Computed values

| Compound | Space group | System | Method | Remark | Result |
|---|---|---|---|---|---|
| anatase (titanium(IV) oxide) | - | vanadium-on-Ti substitution, N↑ − N↓ equivalent to 0 μB at q = +1 and 1 μB at q = 0 | HSE06 | the carrier changes its orbital on the way; the host also self-traps holes; such barriers missed their lab check, and real ones can be far lower | classical h⁺ capture barrier (CCD curve crossing, q_initial = 0) 0.61 eV; Marcus barrier for valence-band hole capture by the 0 charge state 0.25 eV |
| HfZrO₄ (hafnium zirconate) | Pc, No. 7 | (V_O + V_O) complex, Hf2Zr2-coordinated O site (⟨d⟩ 2.19 Å) and Hf2Zr2-coordinated O site (⟨d⟩ 2.19 Å), net magnetization 1 μB at charge +1, 0 μB at charge 0, charge +1 in a metastable form | DD-r²SCAN | such barriers missed their lab check, and real ones can be far lower | electron capture barrier Eb (classical, CCD, initial charge state q = +1) 0.49 eV; electron capture barrier from Marcus theory (initial charge state +1) 0.48 eV |